Calculated properties

PBE run on tetragonal ordered Hf0.25Zr0.75S2 [No. 111] finished: theoretical density = 4.748 g/cm^3, mean distance to the closest neighbouring atom = 2.542 angstrom, unit cell dimension a = 6.278 angstrom, unit-cell parameter c = 6.288 angstrom, mean distance d_avg of the 2 nearest atoms from the S site = 2.617 angstrom